HSE06+D3 gives monoclinic Cd5ZnOHS5Cl in Cm a calculated band gap of 2.12 eV.
HSE06 gives orthorhombic CaLiNaBr4 in Pnma a calculated band gap of 5.81 eV.
r2SCANh predicts that orthorhombic Cd4Te3Se in Pmm2 has a calculated band gap of 1.48 eV.
r2SCAN gives AcTcGe3 in Pm-3n a calculated band gap of 0.00 eV.
HSE06 predicts that cubic NiCo6FeTh8Sb8 in F-43m has a calculated band gap of 0.00 eV.
r2SCAN+rVV10 gives hexagonal Ni27CsGe9Te18 in P-6m2 a calculated band gap of 0.00 eV.
r2SCAN gives monoclinic InCu4Lu3Ba6O10Se4 in Cm a calculated band gap of 1.84 eV.
PBEsol predicts that orthorhombic V3Ta4B4C4 in Immm has a calculated band gap of 0.00 eV.